Computed values

YOBr (#166), scheme: MBD-FI, parts: layers by HSE06 without dispersion (on r²SCAN+rVV10's structures) => HSE06 interlayer binding energy without van der Waals correction -2.2 meV/Å^2
tetragonal BaSnF₄, scheme: MBD-FI, parts: layers by HSE06 without dispersion (on r²SCAN+rVV10's structures) => HSE06 interlayer binding energy without van der Waals correction -1.0 meV/Å^2